Calculated properties

[HSE06 + spin-orbit coupling] Zn₀.₁₂₅Cd₀.₈₇₅Te/Zn₀.₇₅Cd₀.₂₅Te heterojunction on Zn₀.₂₅Cd₀.₇₅Te(001): band offset CBM(Zn₀.₇₅Cd₀.₂₅Te) − CBM(Zn₀.₁₂₅Cd₀.₈₇₅Te) = 0.263 eV, band offset VBM(Zn₀.₁₂₅Cd₀.₈₇₅Te) − VBM(Zn₀.₇₅Cd₀.₂₅Te) = -0.0898 eV, calculated bandgap of Zn₀.₁₂₅Cd₀.₈₇₅Te = 1.30 eV, calculated bandgap of Zn₀.₇₅Cd₀.₂₅Te = 1.48 eV
[HSE06 + spin-orbit coupling] ZnS₀.₃₇₅Se₀.₄₃₇₅Te₀.₁₈₇₅/ZnSe heterojunction on GaAs(001): band offset CBM(ZnSe) − CBM(ZnS₀.₃₇₅Se₀.₄₃₇₅Te₀.₁₈₇₅) = -0.0531 eV, band offset VBM(ZnS₀.₃₇₅Se₀.₄₃₇₅Te₀.₁₈₇₅) − VBM(ZnSe) = 0.231 eV, calculated bandgap of ZnS₀.₃₇₅Se₀.₄₃₇₅Te₀.₁₈₇₅ = 2.14 eV, calculated bandgap of ZnSe = 2.32 eV
[a dielectric-dependent hybrid + spin-orbit coupling] NaTaO₃/KTa₀.₂₅Sb₀.₇₅O₃ heterojunction on NaTaO₃(001) (remark: this method failed a lab check: barrier for electrons): band offset CBM(KTa₀.₂₅Sb₀.₇₅O₃) − CBM(NaTaO₃) = -1.10 eV
[HSE06 + spin-orbit coupling] In0.125Al0.3125Ga0.5625As0.5P0.4375Sb0.0625/In0.5Al0.5P on GaAs(001): band offset CBM(In₀.₅Al₀.₅P) − CBM(In₀.₁₂₅Al₀.₃₁₂₅Ga₀.₅₆₂₅As₀.₅P₀.₄₃₇₅Sb₀.₀₆₂₅) = -0.194 eV, band offset VBM(In₀.₁₂₅Al₀.₃₁₂₅Ga₀.₅₆₂₅As₀.₅P₀.₄₃₇₅Sb₀.₀₆₂₅) − VBM(In₀.₅Al₀.₅P) = 0.595 eV, calculated bandgap of In₀.₅Al₀.₅P = 2.20 eV
[a dielectric-dependent hybrid + spin-orbit coupling] SrSnO₃/YGa₀.₂₅In₀.₇₅O₃ heterojunction on PbSnO₃(001) (remark: this method failed a lab check: barrier for electrons): band offset CBM(YGa₀.₂₅In₀.₇₅O₃) − CBM(SrSnO₃) = 1.36 eV
[HSE06 + spin-orbit coupling] Si/Si₀.₃₄₃₇₅Ge₀.₆₅₆₂₅ heterojunction on Si₀.₇₅Ge₀.₂₅(001): band offset CBM(Si₀.₃₄₃₇₅Ge₀.₆₅₆₂₅) − CBM(Si) = 0.392 eV, band offset VBM(Si) − VBM(Si₀.₃₄₃₇₅Ge₀.₆₅₆₂₅) = -0.563 eV, calculated bandgap of Si = 0.961 eV, calculated bandgap of Si₀.₃₄₃₇₅Ge₀.₆₅₆₂₅ = 0.789 eV
[HSE06 + spin-orbit coupling] GaAs₀.₂₅Sb₀.₇₅/GaSb heterojunction on GaAs₀.₂₅Sb₀.₇₅(001): band offset CBM(GaSb) − CBM(GaAs₀.₂₅Sb₀.₇₅) = 0.310 eV, band offset VBM(GaAs₀.₂₅Sb₀.₇₅) − VBM(GaSb) = -0.201 eV, calculated bandgap of GaAs₀.₂₅Sb₀.₇₅ = 0.570 eV, calculated bandgap of GaSb = 0.679 eV
[HSE06 + spin-orbit coupling] In₀.₁₈₇₅Al₀.₃₁₂₅Ga₀.₅As/In₀.₅₆₂₅Al₀.₁₈₇₅Ga₀.₂₅As heterojunction on In₀.₁₈₇₅Al₀.₃₁₂₅Ga₀.₅As(001): band offset CBM(In₀.₅₆₂₅Al₀.₁₈₇₅Ga₀.₂₅As) − CBM(In₀.₁₈₇₅Al₀.₃₁₂₅Ga₀.₅As) = -0.366 eV, band offset VBM(In₀.₁₈₇₅Al₀.₃₁₂₅Ga₀.₅As) − VBM(In₀.₅₆₂₅Al₀.₁₈₇₅Ga₀.₂₅As) = -0.189 eV, calculated bandgap of In₀.₁₈₇₅Al₀.₃₁₂₅Ga₀.₅As = 1.49 eV, calculated bandgap of In₀.₅₆₂₅Al₀.₁₈₇₅Ga₀.₂₅As = 0.932 eV
[HSE06 + spin-orbit coupling] In₀.₈₇₅Al₀.₁₂₅As/AlSb heterojunction on InP₀.₆₈₇₅Sb₀.₃₁₂₅(001): band offset CBM(AlSb) − CBM(In₀.₈₇₅Al₀.₁₂₅As) = 1.20 eV, band offset VBM(In₀.₈₇₅Al₀.₁₂₅As) − VBM(AlSb) = -0.270 eV, calculated bandgap of In₀.₈₇₅Al₀.₁₂₅As = 0.487 eV, calculated bandgap of AlSb = 1.42 eV
[HSE06 + spin-orbit coupling] In₀.₄₃₇₅Ga₀.₅₆₂₅As/In₀.₄₃₇₅Al₀.₅₆₂₅As₀.₈₇₅Sb₀.₁₂₅ heterojunction on InP(001): band offset CBM(In₀.₄₃₇₅Al₀.₅₆₂₅As₀.₈₇₅Sb₀.₁₂₅) − CBM(In₀.₄₃₇₅Ga₀.₅₆₂₅As) = 0.583 eV, band offset VBM(In₀.₄₃₇₅Ga₀.₅₆₂₅As) − VBM(In₀.₄₃₇₅Al₀.₅₆₂₅As₀.₈₇₅Sb₀.₁₂₅) = 0.118 eV, calculated bandgap of In₀.₄₃₇₅Ga₀.₅₆₂₅As = 0.627 eV, calculated bandgap of In₀.₄₃₇₅Al₀.₅₆₂₅As₀.₈₇₅Sb₀.₁₂₅ = 1.33 eV
[a dielectric-dependent hybrid + spin-orbit coupling] Ba₀.₅Ca₀.₅HfO₃/LaScO₃ heterojunction on LaScO₃(001) (remark: this method failed a lab check: barrier for electrons): band offset CBM(LaScO₃) − CBM(Ba₀.₅Ca₀.₅HfO₃) = 0.673 eV
[HSE06 + spin-orbit coupling] Al0.4375Ga0.5625As0.75Sb0.25/In0.1875Al0.8125As on InP(001): band offset CBM(In₀.₁₈₇₅Al₀.₈₁₂₅As) − CBM(Al₀.₄₃₇₅Ga₀.₅₆₂₅As₀.₇₅Sb₀.₂₅) = 0.0209 eV, band offset VBM(Al₀.₄₃₇₅Ga₀.₅₆₂₅As₀.₇₅Sb₀.₂₅) − VBM(In₀.₁₈₇₅Al₀.₈₁₂₅As) = 0.472 eV, calculated bandgap of Al₀.₄₃₇₅Ga₀.₅₆₂₅As₀.₇₅Sb₀.₂₅ = 1.26 eV, calculated bandgap of In₀.₁₈₇₅Al₀.₈₁₂₅As = 1.75 eV
[HSE06 + spin-orbit coupling] Zn₀.₁₈₇₅Cd₀.₈₁₂₅Se/Zn₀.₁₂₅Cd₀.₄₃₇₅Mg₀.₄₃₇₅Se heterojunction on InP(001): band offset CBM(Zn₀.₁₂₅Cd₀.₄₃₇₅Mg₀.₄₃₇₅Se) − CBM(Zn₀.₁₈₇₅Cd₀.₈₁₂₅Se) = 0.494 eV, band offset VBM(Zn₀.₁₈₇₅Cd₀.₈₁₂₅Se) − VBM(Zn₀.₁₂₅Cd₀.₄₃₇₅Mg₀.₄₃₇₅Se) = 0.343 eV, calculated bandgap of Zn₀.₁₈₇₅Cd₀.₈₁₂₅Se = 1.46 eV, calculated bandgap of Zn₀.₁₂₅Cd₀.₄₃₇₅Mg₀.₄₃₇₅Se = 2.29 eV
[HSE06 + spin-orbit coupling] CdSe/Cd₀.₄₃₇₅Mg₀.₅₆₂₅S₀.₄₃₇₅Se₀.₁₂₅Te₀.₄₃₇₅ heterojunction on CdSe₀.₅Te₀.₅(001): band offset CBM(Cd₀.₄₃₇₅Mg₀.₅₆₂₅S₀.₄₃₇₅Se₀.₁₂₅Te₀.₄₃₇₅) − CBM(CdSe) = 0.829 eV, band offset VBM(CdSe) − VBM(Cd₀.₄₃₇₅Mg₀.₅₆₂₅S₀.₄₃₇₅Se₀.₁₂₅Te₀.₄₃₇₅) = -0.0141 eV, calculated bandgap of CdSe = 1.24 eV, calculated bandgap of Cd₀.₄₃₇₅Mg₀.₅₆₂₅S₀.₄₃₇₅Se₀.₁₂₅Te₀.₄₃₇₅ = 2.05 eV
[HSE06 + spin-orbit coupling] AlAs₀.₉₃₇₅Sb₀.₀₆₂₅/In₀.₀₆₂₅Al₀.₃₁₂₅Ga₀.₆₂₅As heterojunction on AlAs₀.₉₃₇₅Sb₀.₀₆₂₅(001): band offset CBM(In₀.₀₆₂₅Al₀.₃₁₂₅Ga₀.₆₂₅As) − CBM(AlAs₀.₉₃₇₅Sb₀.₀₆₂₅) = 0.0175 eV, band offset VBM(AlAs₀.₉₃₇₅Sb₀.₀₆₂₅) − VBM(In₀.₀₆₂₅Al₀.₃₁₂₅Ga₀.₆₂₅As) = -0.283 eV, calculated bandgap of AlAs₀.₉₃₇₅Sb₀.₀₆₂₅ = 1.86 eV, calculated bandgap of In₀.₀₆₂₅Al₀.₃₁₂₅Ga₀.₆₂₅As = 1.59 eV
[a dielectric-dependent hybrid + spin-orbit coupling] β-Al₀.₇₅In₀.₂₅GaO₃/β-Al₀.₂₅In₀.₅Ga₁.₂₅O₃ heterojunction on β-Al₀.₅In₀.₅GaO₃(010): band offset CBM(β-Al₀.₂₅In₀.₅Ga₁.₂₅O₃) − CBM(β-Al₀.₇₅In₀.₂₅GaO₃) = -0.697 eV, calculated bandgap of β-Al₀.₇₅In₀.₂₅GaO₃ = 5.34 eV, calculated bandgap of β-Al₀.₂₅In₀.₅Ga₁.₂₅O₃ = 4.56 eV
[HSE06 + spin-orbit coupling] In₀.₃₁₂₅Ga₀.₆₈₇₅As/In₀.₈₁₂₅Al₀.₀₆₂₅Ga₀.₁₂₅As heterojunction on InP(001): band offset CBM(In₀.₈₁₂₅Al₀.₀₆₂₅Ga₀.₁₂₅As) − CBM(In₀.₃₁₂₅Ga₀.₆₈₇₅As) = -0.0870 eV, band offset VBM(In₀.₃₁₂₅Ga₀.₆₈₇₅As) − VBM(In₀.₈₁₂₅Al₀.₀₆₂₅Ga₀.₁₂₅As) = 0.0200 eV, calculated bandgap of In₀.₃₁₂₅Ga₀.₆₈₇₅As = 0.589 eV, calculated bandgap of In₀.₈₁₂₅Al₀.₀₆₂₅Ga₀.₁₂₅As = 0.522 eV
[HSE06 + spin-orbit coupling] AlAs/In₀.₁₂₅Ga₀.₈₇₅As heterojunction on GaAs(001): band offset CBM(In₀.₁₂₅Ga₀.₈₇₅As) − CBM(AlAs) = -0.246 eV, band offset VBM(AlAs) − VBM(In₀.₁₂₅Ga₀.₈₇₅As) = -0.636 eV, calculated bandgap of AlAs = 1.97 eV, calculated bandgap of In₀.₁₂₅Ga₀.₈₇₅As = 1.09 eV
[HSE06 + spin-orbit coupling] In₀.₁₈₇₅Ga₀.₈₁₂₅Sb/AlSb heterojunction on InAs(001): band offset CBM(AlSb) − CBM(In₀.₁₈₇₅Ga₀.₈₁₂₅Sb) = 0.467 eV, band offset VBM(In₀.₁₈₇₅Ga₀.₈₁₂₅Sb) − VBM(AlSb) = 0.514 eV, calculated bandgap of In₀.₁₈₇₅Ga₀.₈₁₂₅Sb = 0.439 eV, calculated bandgap of AlSb = 1.42 eV
[a dielectric-dependent hybrid + spin-orbit coupling] PbSnO₃/CaSnO₃ heterojunction on SrSnO₃(001) (remark: this method failed a lab check: barrier for electrons): band offset CBM(CaSnO₃) − CBM(PbSnO₃) = 0.224 eV
[HSE06 + spin-orbit coupling] GaAs0.875Sb0.125/Al0.0625Ga0.9375As on GaAs(001): band offset CBM(Al₀.₀₆₂₅Ga₀.₉₃₇₅As) − CBM(GaAs₀.₈₇₅Sb₀.₁₂₅) = 0.0653 eV, band offset VBM(GaAs₀.₈₇₅Sb₀.₁₂₅) − VBM(Al₀.₀₆₂₅Ga₀.₉₃₇₅As) = 0.251 eV, calculated bandgap of GaAs₀.₈₇₅Sb₀.₁₂₅ = 1.06 eV, calculated bandgap of Al₀.₀₆₂₅Ga₀.₉₃₇₅As = 1.37 eV
[HSE06 + spin-orbit coupling] In0.5Ga0.5Sb/In0.625Al0.375Sb on In0.25Al0.75Sb(001): band offset CBM(In₀.₆₂₅Al₀.₃₇₅Sb) − CBM(In₀.₅Ga₀.₅Sb) = 0.420 eV, band offset VBM(In₀.₅Ga₀.₅Sb) − VBM(In₀.₆₂₅Al₀.₃₇₅Sb) = 0.114 eV, calculated bandgap of In₀.₅Ga₀.₅Sb = 0.271 eV, calculated bandgap of In₀.₆₂₅Al₀.₃₇₅Sb = 0.805 eV
[HSE06 + spin-orbit coupling] CdS₀.₅Se₀.₂₅Te₀.₂₅/Zn₀.₆₂₅Mg₀.₃₇₅S₀.₁₈₇₅Te₀.₈₁₂₅ heterojunction on CdSe(001): band offset CBM(Zn₀.₆₂₅Mg₀.₃₇₅S₀.₁₈₇₅Te₀.₈₁₂₅) − CBM(CdS₀.₅Se₀.₂₅Te₀.₂₅) = 0.955 eV, band offset VBM(CdS₀.₅Se₀.₂₅Te₀.₂₅) − VBM(Zn₀.₆₂₅Mg₀.₃₇₅S₀.₁₈₇₅Te₀.₈₁₂₅) = -0.241 eV, calculated bandgap of CdS₀.₅Se₀.₂₅Te₀.₂₅ = 1.38 eV, calculated bandgap of Zn₀.₆₂₅Mg₀.₃₇₅S₀.₁₈₇₅Te₀.₈₁₂₅ = 2.09 eV
[HSE06 + spin-orbit coupling] In₀.₀₆₂₅Al₀.₅₆₂₅Ga₀.₃₇₅As/AlAs heterojunction on GaAs(001): band offset CBM(AlAs) − CBM(In₀.₀₆₂₅Al₀.₅₆₂₅Ga₀.₃₇₅As) = -0.228 eV, band offset VBM(In₀.₀₆₂₅Al₀.₅₆₂₅Ga₀.₃₇₅As) − VBM(AlAs) = 0.285 eV, calculated bandgap of In₀.₀₆₂₅Al₀.₅₆₂₅Ga₀.₃₇₅As = 1.92 eV, calculated bandgap of AlAs = 1.97 eV